Q: What does DFT-LDA give for a bilayer of GaSe-type GaInS2 (S-In-Ga-S from the bottom) on SnS2 in AbC CaaC stacking (stacking written from the bottom layer up, anion sites capitalized, lattice mismatch fully accommodated by strain) (remark: not checked against measurements)?
A: The energy relative to AbC AbbA stacking is 65.03 meV per unit cell, the interlayer separation measured between the facing planes of atoms is 3.612 Å and the potential step (top vacuum minus bottom vacuum) is 382.0 mV.